DFT results

Task: estimate the r2SCAN+rVV10 result for the yttrium bismuth telluride Y10Bi3Te3 (#189).
Answer: net magnetic moment μ 0.0 Bohr magnetons per atom

Q: What does r²SCAN give for CaMnCoSi2 (I-4m2)?
A: The net magnetic moment μ is 0.5 Bohr magnetons per atom.

Q: What does r²SCAN give for MnFe4Al3 intermetallic (#123)?
A: The net magnetic moment μ is 0.5 Bohr magnetons per atom.

Task: estimate the r2SCAN+rVV10 result for La4ON2 (#166).
Answer: net magnetic moment μ 0.1 Bohr magnetons per atom

Task: estimate the r²SCAN result for TaNbCrFe intermetallic (#99).
Answer: net magnetic moment μ 0.3 Bohr magnetons per atom

Task: estimate the r2SCAN+rVV10 result for the cobalt gallium selenide CoGa2Se4 (#164).
Answer: net magnetic moment μ 0.1 Bohr magnetons per atom

Task: estimate the r2SCAN+U result for the magnesium iron tin oxide MgFeSn2O6 (#1).
Answer: net magnetic moment μ 0.0 Bohr magnetons per atom

Q: What does r2SCAN+U+rVV10 give for the cesium thallium copper bromide Cs2TlCuBr5 (#36)?
A: The net magnetic moment μ is 0.0 Bohr magnetons per atom.

Q: What does r2SCAN+rVV10 give for EuYbInS4 (Pnma)?
A: The net magnetic moment μ is 0.9 Bohr magnetons per atom.

Task: estimate the r²SCAN result for V6MoCr5 intermetallic (#65).
Answer: net magnetic moment μ 0.3 Bohr magnetons per atom

Task: estimate the r²SCAN result for PuBrF (#129).
Answer: net magnetic moment μ 0.0 Bohr magnetons per atom

Task: estimate the r²SCAN result for NbCoIr intermetallic (#194).
Answer: net magnetic moment μ 0.0 Bohr magnetons per atom